Computed values

r2SCAN-D4//ωB97X-D3(BJ) gives cleavage of the SiH(NH2)2–H bond in gas-phase SiH2(NH2)2 (remark: not checked against measurements) a BDE(0 K) of 3.74 eV.

r2SCAN+rVV10 predicts that SiH3(NEt2) adsorbed on bare Ru(0001) (coverage 0.99 per nm², reacted: split into SiC4H10N (on Ru) and 3 × H (on Ru), 2 Si-H and 1 C-H bonds opened) has a shortest adsorbate–surface Si–Ru distance of 2.34 Å, a shortest adsorbate–surface C–Ru distance of 2.16 Å, a shortest adsorbate–surface N–Ru distance of 2.22 Å and a shortest adsorbate–surface H–Ru distance of 1.80 Å.

harmonic transition-state theory on r2SCAN+rVV10//rev-vdW-DF2 predicts that C2H6* ⟶ C2H5* + H* at the Si-terminated (011) facet of IrSi (lattice constants b < a < c) (remark: the same calculation in rev-vdW-DF2 missed its lab check on barriers) has a lg(k_fwd/s⁻¹) at 200 °C of 3.4, a lg(k_fwd/s⁻¹) at 300 °C of 4.8, a lg(k_fwd/s⁻¹) at 400 °C of 5.7, a base-10 logarithm of the per-site reverse rate constant in s⁻¹ at 300 °C and unit coverages of -0.4 and a log10 of the reaction probability per gas-surface collision at 300 °C of -6.7.

r2SCAN with HSE06 band edges predicts that interstitial Si in rutile SnO2 (P42/mnm) (remark: a lower state may be missing; an unsure finite-size correction; the host's gap may be too narrow; the carriers probably lie mostly on the host's atoms) has a (3+/4+) charge transition level above the VBM of 2.63 eV, a (3+/4+) charge transition level below the CBM of 0.22 eV, a (1+/3+) charge transition level above the VBM of 2.78 eV and a (1+/3+) charge transition level below the CBM of 0.07 eV.

r2SCAN ΔSCF predicts that an In atom (neighbours O at 2.04, 2.09, 2.14 and 2.17 Å; nearest metal Zn at 3.25 Å; 2.22 Å from the defect) at an O vacancy (charge +2; the missing O was bonded to 2 In and 1 Ga; nearest metals In at 2.2 Å, Ga at 2.7 Å, Zn at 2.7 Å, In at 2.7 Å and Zn at 3.0 Å) in a-InGaZnO (In:Ga:Zn = 2:1:1) (remark: not checked against measurements; a learned potential made the glass; without the cell's charged background, about 0.2 eV higher per unit of positive charge) has an In 3d chemical shift in binding energy, referenced to the average of all In sites in the defect-free film of 0.81 eV.

HSE06-D3(BJ)//r2SCAN+rVV10 with a CCSD(T) cluster correction predicts that the reaction N-H* + MoO2Cl2 → N-MoO2Cl* + HCl (first ligand exchange) on Si(100) (2×1) dimer surface, one NH2 and one H per dimer, NH2 on the same-side atom of successive dimers (cell cross-section 1.18 nm² parallel to the surface) (remark: not checked against measurements) has a desorption energy of the gas-phase product of 0.76 eV.

LDA on r2SCAN+rVV10 geometries predicts that a free-standing (111) film of 5 cation layers cut from polar orthorhombic (Pca21) HfO2 (polar axis c, with 1 H2O taken up on each face per 45 Å² cell) (remark: not checked against measurements; sensitive to the arrangement of H) has an E_vac at the face with positive polarisation charge referenced to E_vac at the face with negative polarisation charge of -1.88 eV.

LAK on r2SCAN geometries predicts that a Zn atom (bonded to 4 O; 2.59 Å from the defect) at interstitial H (charge -1; as H on metal; nearest metals In at 1.8 Å, Zn at 2.3 Å, Zn at 2.6 Å, Zn at 2.7 Å and In at 3.2 Å) in amorphous oxide of In and Zn in the atomic ratio 1:1 (remark: such values missed their lab check; a learned potential made the glass; usually not the lowest form at this charge) has a ⁶⁷Zn NQCC (C_Q) of -20.5 MHz.

HSE06 on r2SCAN geometries gives an O atom (bonded to 1 Ga and 2 Zn at 1.80 to 1.93 Å) in amorphous InGaZnO4 (cooled at 270 K/ps) (defect-free, quenched sample 7) (remark: such values missed their lab check; a learned potential made the glass) a ¹⁷O C_Q of 5.75 MHz.

PBE0-D3(BJ)/SMD//B3LYP-D4 gives HF-mediated Si–O bond scission in the SiO2 model cluster Si(OSiH3)3-OSiH3 in water (microsolvated by 3 extra waters, 1 mol/L etchant, associative route) (remark: this method missed its lab check) a ΔG of the reactant complex vs. separated reactants (25 °C) of 34.1 kJ/mol, a G(TS1) − G(separated reactants) for Si–F bond formation with H transfer at 25 °C of 71.8 kJ/mol, a Gibbs energy change from the separated reactants to the first intermediate (adduct) at 25 °C of 67.0 kJ/mol, a ΔG(separated reactants → adduct Int2) at 25 °C of 57.4 kJ/mol and a ΔGPC relative to isolated reactants (T = 25 °C) of 33.9 kJ/mol.

DFT (PBEsol) gives a Cr interstitial defect (Cr_i) in wurtzite GaN (in the lowest-lying minimum on its diffusion path) (remark: the supercell may bias an open shell's anisotropy; not checked against measurements) a lowest principal elastic dipole moment at charge +3 and EF = Ev (positive sign: defect expands the lattice) of 4.7 eV, a second-largest principal value of the elastic dipole tensor Pij at q = +3 with the Fermi level at the valence band edge (positive sign for expansion) of 19.9 eV and a largest principal value of the elastic dipole tensor in charge state +3 with the Fermi level at the VBM (positive for lattice expansion) of 19.9 eV.

r2SCAN-D4//ωB97X-D3(BJ) gives gaseous NiOI (name: iodooxonickel) (remark: not checked against measurements; includes a large, rough spin-orbit shift) an IP_vert of 9.67 eV.

harmonic transition-state theory on rev-vdW-DF2 gives MoO2Br2* → MoO2Br* + Br* on Mo(110) precovered with 5.3 Br/nm² (1.12 nm² of surface per periodic cell) (remark: this method missed its lab check on clean surfaces' barriers; the layer rearranges into a higher form than its reference, and a lower one may exist; the barrier may be too high, as the path starts above the reactants' lowest state; may be too fast, as any rise to the separated fragments isn't counted) a lg(k_fwd/s⁻¹) at 200 °C of 7.8, a lg(k_fwd/s⁻¹) at 300 °C of 8.6 and a lg(k_fwd/s⁻¹) at 400 °C of 9.2.

optB88-vdW//rev-vdW-DF2 predicts that Nb2B3 (Cmcm) (remark: not checked against measurements) has an enthalpy of formation at 298 K (harmonic approximation) of -0.740 eV atom⁻¹.

scalar-relativistic r2SCAN gives a free pair of neutral phosphorus and palladium atoms (lowest unrestricted SCF solution located) a spin-squared expectation value ⟨S²⟩ at 2 Å of 3.76.

r2SCAN + Landauer transport gives the Ni_Si substitutional defect at the (101) twin boundary of MnP-type NiSi (0.99 solute atoms/nm²) (remark: this method missed its lab check on pure metals' clean boundaries; a lower structure may exist; may not be converged) a solute contribution to the specific grain boundary resistance of 0.67 fΩ m², an AR of 2.35 fΩ m², a mean electron reflection probability of 59.4 % and a Landauer conductance per unit area of 0.2530 ×10¹⁵ S/m².